{"formula": "PbCd2S2Se", "sg": "Cmc21, orthorhombic", "xc": "DFT (LDA)", "volume [Å³/atom]": 27.7}
{"formula": "Ti3Al5", "sg": "Pmm2, orthorhombic", "xc": "hybrid DFT (HSE06)", "density of states within about 0.2 eV of the Fermi level [states/eV per atom]": 0.603}